DFT results

Within HSE06 on r²SCAN geometries, an O atom (bonded to 3 In and 1 Zn; 3.81 Å from the defect) at an O vacancy holding one H (charge -1; as H on metal; the missing O was bonded to 4 In; nearest metals In at 1.9 Å, In at 2.0 Å, In at 2.5 Å, In at 2.7 Å and Ga at 3.6 Å) in amorphous InGaZnO4 of low density (5.53 g/cm³) (remark: such values missed their lab check; a learned potential made the glass; metals trap two of the electrons, and in HSE06 such forms are almost never as stable as charge +1; includes a lasting rearrangement of the glass) is found to have a quadrupole coupling C_Q of ¹⁷O of 1.16 MHz.